First-principles data

Formula & System & Theory & Remark & Result \\
\hline
SiH$_3$I adsorbate on CoSi$_2$(111), Si-terminated & - & detailed balance with unit sticking on r²SCAN+rVV10//rev-vdW-DF2 & the same calculation in rev-vdW-DF2 missed its lab check on binding energies & log10 of the desorption rate constant in s⁻¹ (200 °C) 11.9; log10 of the desorption rate constant in s⁻¹ (300 °C) 12.4; log10 of the desorption rate constant in s⁻¹ (400 °C) 12.7 \\
Hf$_{0.5}$Zr$_{0.5}$O$_2$ (polar orthorhombic Pca2₁) doped with Mg on 3.12% of the cation sublattice and charge-balanced by vacancies on 1.56% of O sites & coherent with the (001) plane of the polar phase at +2% biaxial strain, in its own most stable orientation, one SQS supercell (Zr$_{16}$Hf$_{15}$MgO$_{63}$) & r²SCAN+rVV10 & - & effective coordination number of Mg 5.1; mean bond length of Mg 2.096 Å; effective coordination number of Hf 6.6; mean bond length of Hf 2.135 Å; effective coordination number of Zr 6.5; mean bond length of Zr 2.150 Å \\